DFT results

Q: What does RPBE on r2SCAN geometries give for solute Ta atoms in HfN (hafnium(III) nitride) in Fm-3m (rich limits from the elemental reference phases or the onset of spontaneous vacancy formation, neglecting secondary compound phases) (remark: the same calculation in r2SCAN missed its lab check)?
A: The equilibrium activation energy Q for diffusion via Hf vacancies in the Hf-rich limit, measured from its lowest-energy site is 5.01 eV and the activation energy for Hf-vacancy-mediated diffusion at equilibrium under N-rich conditions, referenced to the most stable site is 4.24 eV.